DFT results

compound & system & method & remark & ¹⁷O quadrupolar coupling constant C_Q [MHz] & asymmetry parameter η of the electric field gradient tensor \\
\hline
non-crystalline InGaZnO4 & O atom (bonded to 1 Ga and 3 Zn; 2.44 Å from the defect) at an O vacancy holding one H (charge -1; as H on metal; the missing O was bonded to 3 In and 1 Zn; nearest metals Zn at 1.5 Å, Zn at 1.7 Å, Zn at 1.8 Å, Zn at 2.4 Å and Zn at 3.2 Å) & r2SCAN & such values missed their lab check; a learned potential made the glass; metals trap two of the electrons, and in HSE06 such forms are almost never as stable as charge +1; includes a lasting rearrangement of the glass & 3.30 & 0.69 \\